r²SCAN predicts that orthorhombic AgGaS2 has an average net Bader charge per Ag atom of 0.45 e, an average net Bader charge per Ga atom of 1.34 e and an average net Bader charge per S atom of -0.89 e.

r²SCAN gives GaTiTaO6 [#102] an average net Bader charge per Ga atom of 2.06 e, an average net Bader charge per Ti atom of 2.39 e, an average net Bader charge per Ta atom of 3.06 e and an average net Bader charge per O atom of -1.25 e.

r²SCAN predicts that NiPd8Al2 [#71] has an average net Bader charge per Ni atom of 0.37 e, an average net Bader charge per Pd atom of -0.53 e and an average net Bader charge per Al atom of 1.94 e.

r²SCAN gives YMgZr [#59] an average net Bader charge per Y atom of 0.97 e, an average net Bader charge per Mg atom of -0.43 e and an average net Bader charge per Zr atom of -0.54 e.

r²SCAN gives Nb3BP [#63] an average net Bader charge per Nb atom of 1.06 e, an average net Bader charge per B atom of -1.62 e and an average net Bader charge per P atom of -1.57 e.

r²SCAN predicts that Nb14VGa [P4/mmm] has an average net Bader charge per Nb atom of 0.04 e, an average net Bader charge per V atom of 0.29 e and an average net Bader charge per Ga atom of -0.86 e.

r2SCAN+U gives LiCr2P3O10 [#11] an average net Bader charge per Li atom of 0.92 e, an average net Bader charge per Cr atom of 1.57 e, an average net Bader charge per P atom of 3.88 e and an average net Bader charge per O atom of -1.57 e.

r²SCAN predicts that Sr3Ni2 [#65] has an average net Bader charge per Sr atom of 0.87 e and an average net Bader charge per Ni atom of -1.22 e.

r²SCAN gives Sc4C2SbSe [P-6m2] an average net Bader charge per Sc atom of 1.70 e, an average net Bader charge per C atom of -2.22 e, an average net Bader charge per Sb atom of -1.06 e and an average net Bader charge per Se atom of -1.32 e.

r2SCAN+rVV10 predicts that Cs2PtSe2 [#71] has an average net Bader charge per Cs atom of 0.76 e, an average net Bader charge per Pt atom of -0.14 e and an average net Bader charge per Se atom of -0.69 e.

r²SCAN gives Zr2TcTl [P4/mmm] an average net Bader charge per Zr atom of 1.27 e, an average net Bader charge per Tc atom of -1.54 e and an average net Bader charge per Tl atom of -1.01 e.

r2SCAN+U predicts that Na2Cu(OH)4 [Pna21] has an average net Bader charge per Na atom of 0.88 e, an average net Bader charge per Cu atom of 1.17 e, an average net Bader charge per O atom of -1.27 e and an average net Bader charge per H atom of 0.54 e.

r²SCAN gives Pd3In [#221] an average net Bader charge per Pd atom of -0.28 e and an average net Bader charge per In atom of 0.85 e.

r²SCAN gives Y2Fe4RhB4 [#69] an average net Bader charge per Y atom of 1.72 e, an average net Bader charge per Fe atom of 0.03 e, an average net Bader charge per Rh atom of -0.88 e and an average net Bader charge per B atom of -0.67 e.

r²SCAN gives Y2Ni4ZnAs3 [#115] an average net Bader charge per Y atom of 1.75 e, an average net Bader charge per Ni atom of -0.30 e, an average net Bader charge per Zn atom of 0.05 e and an average net Bader charge per As atom of -0.78 e.

r2SCAN+rVV10 predicts that RbBaAs3 [C2/m] has an average net Bader charge per Rb atom of 0.77 e, an average net Bader charge per Ba atom of 1.32 e and an average net Bader charge per As atom of -0.70 e.

r2SCAN+rVV10 gives CsInI4 [#14] an average net Bader charge per Cs atom of 0.85 e, an average net Bader charge per In atom of 1.13 e and an average net Bader charge per I atom of -0.50 e.

r2SCAN+rVV10 gives La2OBr3 [#12] an average net Bader charge per La atom of 1.82 e, an average net Bader charge per O atom of -1.39 e and an average net Bader charge per Br atom of -0.71 e.

r²SCAN gives Ba3CaSn3 [#63] an average net Bader charge per Ba atom of 1.17 e, an average net Bader charge per Ca atom of 1.28 e and an average net Bader charge per Sn atom of -1.60 e.

r2SCAN+rVV10 gives C7H12N6 [#2] an average net Bader charge per C atom of 0.48 e, an average net Bader charge per H atom of 0.21 e and an average net Bader charge per N atom of -0.98 e.

r²SCAN predicts that PdV2O6 [#15] has an average net Bader charge per Pd atom of 1.12 e, an average net Bader charge per V atom of 2.28 e and an average net Bader charge per O atom of -0.95 e.

r2SCAN+rVV10 gives C8H12Cl6N4O2Re [#14] an average net Bader charge per Re atom of 1.84 e, an average net Bader charge per C atom of 0.59 e, an average net Bader charge per O atom of -1.21 e, an average net Bader charge per N atom of -1.31 e, an average net Bader charge per H atom of 0.38 e and an average net Bader charge per Cl atom of -0.58 e.

r²SCAN predicts that NaGdRe4O16·4H2O [#118] has an average net Bader charge per Na atom of 0.92 e, an average net Bader charge per Gd atom of 2.34 e, an average net Bader charge per Re atom of 2.95 e, an average net Bader charge per O atom of -1.01 e and an average net Bader charge per H atom of 0.64 e.

r²SCAN gives Sc5Ru6Al [#71] an average net Bader charge per Sc atom of 1.48 e, an average net Bader charge per Ru atom of -1.50 e and an average net Bader charge per Al atom of 1.59 e.